Computed values

Within SCAN, AlAs (aluminum arsenide) [R$\bar{3}$m] (fixed AlSb cell) is found to have an electronic density of states near the Fermi level (within about 0.2 eV) of 0.525 states/eV per atom and an average band velocity magnitude at E$_F$ of 11.37 10⁵ m/s.